Computed values

At the r2SCAN level, the (100) surface plane of titanium silicide (Ti8Si) [I4/mmm] (8.6 Å film) shows a γ_surf of 2.08 J/m².
According to HSE12s, the (10-10) surface plane of Sc-Rh-Pt-Zn compound Sc4RhPt2Zn [R-3m] (6.6 Å film) (remark: doubtful: it includes the strain energy of another functional's geometry) has a γ_surf of 1.56 J/m².
According to PBEsol, the (10-10) surface plane of La-Y-In compound LaY2In6 [P6/mmm] (14.7 Å film) has a γ_surf of 0.80 J/m².
At the HSE06 level, the (110) surface of MnAuAg [I4mm] (11.8 Å film) (remark: doubtful: it includes the strain energy of another functional's geometry) shows a γ_surf of 0.92 J/m².
At the LDA level, the (11-20) surface plane of Al5P2Sb3 [R3m] (4.2 Å film) (remark: doubtful: it includes the strain energy of another functional's geometry) shows a γ_surf of 0.61 J/m².
According to r2SCAN, the (010) surface of Y3Cu4Zn2 [C2/m] (4.3 Å film) has a γ_surf of 1.30 J/m².
According to PBEsol, the (11-20) surface plane of Pd-Cu compound Pd2Cu7 [P-31m] (9.0 Å film) has a γ_surf of 1.83 J/m².
At the r2SCAN level, the (001) surface plane of Ru-Pt compound Ru5Pt4 [I4/mmm] (7.6 Å film) shows a γ_surf of 2.75 J/m².